First-principles data

With DFT (PBEsol), we obtain for MnCoNi (space group P3m1) (remark: doubtful) a net magnetic moment μ of 0.34 Bohr magnetons per atom.

Calculations on NdFeO3 (space group Pm-3m) (at 5 GPa) with LAK (remark: not the ground state) yield a net magnetic moment μ of 1.47 Bohr magnetons per atom.

Calculations on SrFe2P4O14 (space group P-1) (-1.5% biaxial strain in the (001) plane) with DFT (PBEsol) (remark: not the ground state) yield a net magnetic moment μ of 0.48 Bohr magnetons per atom.

Calculations on CsLiCoF4 (space group P4/mmm) with rVV10 (remark: not the ground state) yield a net magnetic moment μ of 0.43 Bohr magnetons per atom.

As measured, Ni0.8Mn0.2 (alloy) has a saturation moment per atom of 0.43 μB (96 K, at elevated temperature, not extrapolated to 0 K, magnetization). With LAK, we obtain for MnNi4 (space group I4/mmm) a net magnetic moment μ of 1.34 Bohr magnetons per atom.

Experimentally, CoPd (Fm-3m) has a saturation moment per atom of 1.16 μB (extrapolated to 0 K and infinite field, magnetic induction). Calculations on L10 CoPd (in the ferromagnetic phase) with DFT (PBEsol) yield a net magnetic moment μ of 1.12 Bohr magnetons per atom.

Calculations on Fe2CoPd (space group P4/mmm) ((001) biaxial strain, ε = -1.2%) with DFT (PBE) yield a net magnetic moment μ of 1.90 Bohr magnetons per atom.

Calculations on KLaRu2Se6 (space group P4/mmm) with DFT (PBE) (remark: doubtful) yield a net magnetic moment μ of 0.24 Bohr magnetons per atom.